[PBEsol] PdCoSi4 in R-3m: formation energy per atom = -0.45 eV/atom
[r²SCAN+rVV10] zinc-blende SnC in F-43m: formation energy per atom = 0.68 eV/atom
[PBE] AlGa₂In₃P₆ in No. 21 (remark: doubtful: it includes the strain energy of another functional's geometry): formation energy per atom = -0.35 eV/atom
[rev-vdW-DF2] MoWSSe₃ in No. 156: formation energy per atom = -0.70 eV/atom